- cubic HfRu3C (No. 221): HSE06 DOS within ~0.4 eV of E_F 0.212 states/eV per atom